* monazite LaPO<sub>4</sub>: r²SCAN largest principal value of the r2SCAN BTE lattice thermal conductivity tensor at 300 K 4.33 W/mK
* Ag<sub>2</sub>BeSnTe<sub>4</sub> (space group I-4, no. 82), temperature: 300: r2SCAN+rVV10 largest principal value of the r2SCAN BTE lattice thermal conductivity tensor at 300 K 1.62 W/mK, isotopically pure average lattice thermal conductivity at 300 K (r2SCAN, BTE) 1.59 W/mK, Γ<sub>4ph</sub>/Γ<sub>total</sub> of heat-carrying phonons at 300 K (r2SCAN, BTE) 26.8 %, thermal-conductivity-weighted median phonon mean free path at 300 K from r2SCAN BTE calculations 62.6 nm, lattice thermal conductivity κ<sub>a</sub> at 300 K from r2SCAN BTE calculations 1.62 W/mK, b-axis lattice thermal conductivity at 300 K from the Boltzmann transport equation with r2SCAN 1.62 W/mK
* W<sub>2</sub>GaC (space group P6<sub>3</sub>/mmc, no. 194), (10-12) slab: r²SCAN electron work function 4.22 eV
* MnTi2O2(PO4)2 (space group P21/c): r2SCAN+U atomic volume 11.8 Å3/atom